DFT results

delafossite AgTaN2 (R-3m) (+1% biaxial strain in the (11-20) plane, other dimensions held) was studied in r2SCAN meta-GGA, where its hole effective mass (harmonic mean over directions) equals 0.352 m0, its total energy per atom referenced to zero strain equals 3.724 meV atom⁻¹ and its half-trace of the in-plane stress tensor (compression negative) equals 4.641 GPa.